Calculated properties

[r2SCAN ΔSCF] amorphous InGaZnO4 quenched at 3 K/ps, Ga atom (neighbours O at 1.81, 1.83 and 1.89 Å; H at 1.67 Å; nearest metal Zn at 3.01 Å; 1.67 Å from the defect) at an O vacancy holding two H (charge +2; as one H on metal and a hydroxyl; the missing O was bonded to 2 In and 1 Ga; nearest metals Ga at 1.9 Å, In at 2.0 Å, In at 2.3 Å, Ga at 3.3 Å and Zn at 3.6 Å) (remark: not checked against measurements; a learned potential made the glass; without the cell's charged background, about 0.2 eV higher per unit of positive charge): core-level Ga 2p binding-energy shift (relative to its element's mean in the defect-free film) = 0.21 eV